DFT results

Q: What does harmonic transition-state theory on rev-vdW-DF2 give for the reaction Ni(EtCp)2* → Ni(cyclo[C(CHCH3)CHCHCHCH])(EtCp)* + H* on Ni/Si-terminated NiSi(010) (axes b < a < c) (remark: this method missed its lab check on barriers)?
A: The log10 of the forward rate constant in s⁻¹ (200 °C) is 5.8, the log10 of the forward rate constant in s⁻¹ (300 °C) is 7.1, the log10 of the forward rate constant in s⁻¹ (400 °C) is 7.9 and the log10 of the reaction probability per collision from the gas (300 °C) is 0.0.